{"formula": "TiIr2RhAl4", "sg": "R-3m", "xc": "PET-OMat-S (machine-learned potential)", "remark": "not the ground state", "mean atomic volume [Å³ per atom]": 14.2}
{"formula": "Co2FeSi", "sg": "Pm-3m, No. 221", "xc": "DFT-PBEsol", "mean atomic volume [Å³ per atom]": 10.6}
{"formula": "Cu2HfSe2S", "sg": "P21/m, No. 11", "xc": "DFT-PBEsol", "mean atomic volume [Å³ per atom]": 19.3}
{"formula": "MgNi2In", "sg": "P63/mmc, No. 194", "xc": "PET-OMat-S (machine-learned potential)", "mean atomic volume [Å³ per atom]": 15.4}
{"formula": "AgCuIn2Te4", "sg": "I-42m, No. 121", "xc": "SOGGA", "mean atomic volume [Å³ per atom]": 30.8}
{"formula": "Y2ZnAl", "sg": "Fm-3m", "xc": "SevenNet-0 (machine-learned potential)", "mean atomic volume [Å³ per atom]": 23.4}
{"formula": "RbKAgAs", "sg": "P21/m, No. 11", "xc": "MACE-MPA-0 (machine-learned potential)", "mean atomic volume [Å³ per atom]": 32.0}
{"formula": "TeOSe", "sg": "P21/m", "xc": "rev-vdW-DF2", "remark": "doubtful: it relaxed to a cell whose proportions differ from the given one's by over 8%", "mean atomic volume [Å³ per atom]": 20.0}
{"formula": "ordered Cd0.5Hg0.5S", "sg": "R3m, No. 160", "xc": "DFT (LDA)", "mean atomic volume [Å³ per atom]": 24.5}
{"formula": "HfAg4", "sg": "I4/mmm, No. 139", "xc": "DFT-PBEsol", "remark": "doubtful: it relaxed to a cell whose proportions differ from the given one's by over 8%", "mean atomic volume [Å³ per atom]": 17.5}
{"formula": "YGaI2Cl2", "sg": "P-1", "xc": "rVV10", "mean atomic volume [Å³ per atom]": 35.2}
{"formula": "ordered Ba0.5Ca0.5Te2", "sg": "P4/nbm, No. 125", "xc": "DFT-PBEsol", "mean atomic volume [Å³ per atom]": 33.5}